DFT results

Calculations on Lu2Co3Ni (P4332, No. 212) with r2SCAN yield a shear modulus G of 28.1 GPa and a modulus of elasticity of 78.5 GPa. With r2SCAN, we obtain for SmAl2C2 (P63/mmc) a shear modulus G of 120 GPa and a modulus of elasticity of 284 GPa. Calculations on WRuSi (Pnma, No. 62) with r2SCAN yield a shear modulus G of 106 GPa and a modulus of elasticity of 284 GPa. With r2SCAN+rVV10, we obtain for Cs2PtSe16 (P-4b2, No. 117) a shear modulus G of 10 GPa and a modulus of elasticity of 26 GPa.